## gaseous Ti(NH2)3, name: triamidotitanium
PBE0-D3(BJ)//ωB97X-D3(BJ) results
remark: not checked against measurements; a ground state's spin is unsure; more diffuse functions might bind the anion more; the ion is at best metastable
adiabatic electron affinity: -0.21 eV
anion vertical detachment energy: 0.14 eV

## gas-phase reaction BCl2(OH) → BCl2 + OH
PBE0-D3(BJ) results
B-O distance to the leaving ligand in the reactant: 1.341 Å
total Wiberg-Mayer bond order to the leaving ligand: 1.20
relaxed force constant of the bond that breaks: 681 N/m
Bader charge on the leaving ligand in the reactant: -0.78 e
electronic dissociation energy to unrelaxed fragments: 619 kJ/mol